Formula & System & Functional & Remark & Result \\
\hline
wurtzite-structure AlN containing 8.33 at.% zinc and 4.17 at.% tantalum relative to total cations & fully relaxed Al42Zn4Ta2N48 supercell, one special quasi-random structure & HSE06 on r²SCAN+rVV10 geometries & this method missed its lab check & computed band gap (counting any defect levels) 4.09 eV \\
monoclinic HfO2(-111) hydroxylated to 2.3 bridged and 2.3 terminal OH groups/nm² & surface O atom (bonded to 2 Hf, and to Zn of the adsorbate; 0.7 Å below the adsorbate-free surface's top heavy atom) beside the adsorbed product of the step O-H* + ZnEt2 → O-ZnEt* + C2H6, adsorbate coverage of 0.76 per nm² & PBEsol ΔSCF on r²SCAN+rVV10 geometries & its lab check passed, but had no case like this; the product may have lower forms & O 1s XPS binding energy referred to the vacuum level of the surface before adsorption and calibrated to a single measured peak 535.29 eV; ΔEB(O 1s) relative to the substrate line -0.06 eV \\
polar o-ZrO2 with 3.12% of the cations replaced by Ca and 1.56% of the O sites left vacant as compensation & (001) layer biaxially strained by +2%, one Zr31CaO63 quasirandom cell, no configurational averaging & DFT-LDA & not checked against measurements & a-axis length 5.318 Å; lattice parameter b 5.120 Å; lattice constant c 4.983 Å \\
atomic bromine adsorbed on tetragonal MoSi2(112) with Si termination & - & r²SCAN+rVV10//rev-vdW-DF2 & the same calculation in rev-vdW-DF2 missed its lab check on binding energies & harmonic ΔG_ads at 200 °C, 10 Pa -2.39 eV; harmonic ΔG_ads at 300 °C, 10 Pa -2.19 eV; harmonic ΔG_ads at 400 °C, 10 Pa -1.99 eV \\